First-principles data

Y2Ir4GeSi3 (P-4m2)
functional: r2SCAN+SOC
density of states within about 0.4 eV of the Fermi energy: 0.420 states/eV per atom

TiAl7 (Fm-3m), neutral Al-on-Ti antisite, 32-atom cell
functional: DFT (PBEsol)
density of states within about 0.4 eV of the Fermi energy: 0.549 states/eV per atom

Ti5Ge (C2/m)
functional: r2SCAN meta-GGA
density of states within about 0.4 eV of the Fermi energy: 1.131 states/eV per atom

LiMgRh8Zn2Ga4 (I4/mmm)
functional: optPBE-vdW
density of states within about 0.4 eV of the Fermi energy: 0.405 states/eV per atom

Ca2Nb2SnGe (Cmcm)
functional: DFT-LDA
density of states within about 0.4 eV of the Fermi energy: 0.645 states/eV per atom

AsTe2 (P21), bismuth substitutional on tellurium (BiTe) (site 2 of 4), 1/24 substitution
functional: rVV10
density of states within about 0.4 eV of the Fermi energy: 0.353 states/eV per atom

NbMo2ReS8 (Pmm2), iodine substitutional on sulfur (IS) (next to 1 Mo and 2 Nb), 1/16 substitution
functional: HSE12s+SOC
density of states within about 0.4 eV of the Fermi energy: 0.216 states/eV per atom

Ca2Pd3AuAs4 (P-4m2)
functional: r2SCAN+SOC
density of states within about 0.4 eV of the Fermi energy: 0.342 states/eV per atom

La8Ge5Sn (I-4), neutral La vacancy (3-fold site), 28-atom cell
functional: HSE06 hybrid DFT
density of states within about 0.4 eV of the Fermi energy: 0.500 states/eV per atom

Sb3Se4 (R-3m), P substituting for Se (3-fold site), 1 in 16
functional: rVV10
density of states within about 0.4 eV of the Fermi energy: 0.394 states/eV per atom

MnRu2As (P4/mmm), neutral vacancy on the arsenic sublattice (VAs), cell size N_atoms = 32
functional: r2SCAN+rVV10
density of states within about 0.4 eV of the Fermi energy: 0.477 states/eV per atom
degree of spin polarisation around EF: 60.68 %
net spin magnetic moment per cell: 27.18 μ_B
largest on-site spin moment: 3.625 μ_B

TaWN (P4/nmm)
functional: SCAN+rVV10
density of states within about 0.4 eV of the Fermi energy: 0.261 states/eV per atom

Ti4IrAu (P4/mmm), platinum substitutional on iridium (PtIr), 1/4 substitution
functional: vdW-DF-C09
density of states within about 0.4 eV of the Fermi energy: 0.658 states/eV per atom

tungsten diarsenide (C2/m), Br substitutional on As (6-fold site), 12.5% Br
functional: OFR2
density of states within about 0.4 eV of the Fermi energy: 0.457 states/eV per atom

La2CoPdC (P4/mmm), zinc substitutional on palladium (ZnPd), 1/6 substitution
functional: r2SCAN+rVV10
density of states within about 0.4 eV of the Fermi energy: 0.513 states/eV per atom

TaMo3C2N2 (P-6m2), chlorine substitutional on carbon (ClC), 1/8 substitution
functional: DFT (PBEsol)
density of states within about 0.4 eV of the Fermi energy: 0.298 states/eV per atom

Sr3Nb4O12 (Im-3)
functional: OFR2
density of states within about 0.4 eV of the Fermi energy: 0.176 states/eV per atom

Y2MnNi3Ga4 (P-4m2), neutral vacancy on the nickel sublattice (VNi) (5-fold site), cell size N_atoms = 30
functional: DFT (PBEsol)
density of states within about 0.4 eV of the Fermi energy: 0.674 states/eV per atom
degree of spin polarisation around EF: -10.73 %
net spin magnetic moment per cell: 7.704 μ_B
largest on-site spin moment: 2.775 μ_B

La4GeAs2 (I-42d), aluminum substitutional on arsenic (AlAs), 1/8 substitution
functional: DFT-LDA
density of states within about 0.4 eV of the Fermi energy: 0.772 states/eV per atom

LaVN2 (P31), phosphorus substitutional on nitrogen (P_N), 1/18 substitution
functional: r2SCAN meta-GGA
density of states within about 0.4 eV of the Fermi energy: 0.602 states/eV per atom

distrontium cuprate (Immm)
functional: vdW-DF-cx
density of states within about 0.4 eV of the Fermi energy: 0.136 states/eV per atom

IrCuIn4 (P4/mmm)
functional: r2SCAN+rVV10
density of states within about 0.4 eV of the Fermi energy: 0.409 states/eV per atom

Y3InO (P63/mmc), selenium substitutional on oxygen (SeO), 1/6 substitution
functional: OFR2
density of states within about 0.4 eV of the Fermi energy: 0.840 states/eV per atom

La2RhPtZn4 (Amm2)
functional: DFT (PBEsol)
remark: doubtful: it relaxed to a cell whose proportions differ from the given one's by over 8%
density of states within about 0.4 eV of the Fermi energy: 0.504 states/eV per atom